Calculated properties

hexagonal molybdenum ditelluride, substitutional sodium impurity at the molybdenum site by hybrid DFT (HSE06) (remark: this charge state isn't settled) => nearest-neighbour distance dNN of Na (neighbour: Te), charge -3 2.86 Å, displacement of Na from the lattice site in charge state -3 0.08 Å